Calculated properties

We ran B3LYP on L12 ZrRh₃ and found that its Debye temp. is 436 K. Measurements on ZrRh3 (Pm-3m) find a Debye temperature of 436 K (calorimetric).